Calculated properties

## Ge4Hf2ScSe12V (space group C2, no. 5)
r2SCAN+rVV10 results
energy relative to competing phases: 62 meV/atom
Fermi-level density of states: 0.14 per eV per atom

## Cd3Cl16Zn7 (space group Pm, no. 6)
r2SCAN+rVV10 results
energy relative to competing phases: 34 meV/atom

## AuCa2Cu6O24Pt7 (space group P-1, no. 2)
r2SCAN+U results
energy relative to competing phases: 57 meV/atom

## AuScO2 (space group R-3m)
r2SCAN results
remark: with spin-orbit coupling
energy relative to competing phases: 32 meV/atom

## CsLiZn12Al2 (space group Amm2)
r2SCAN+rVV10 results
energy relative to competing phases: 44 meV/atom
Fermi-level density of states: 0.24 per eV per atom

## N4Re2Zn (space group P63/mmc, no. 194)
r2SCAN results
energy relative to competing phases: 25 meV/atom

## Be2SSe3Zn2 (space group Pmn21, no. 31)
r2SCAN results
energy relative to competing phases: 53 meV/atom
crystal binding energy relative to isolated atoms: 3.55 eV/atom

## Co2Mg3Mn2O8 (space group C2/m, no. 12)
r2SCAN+U results
energy relative to competing phases: 33 meV/atom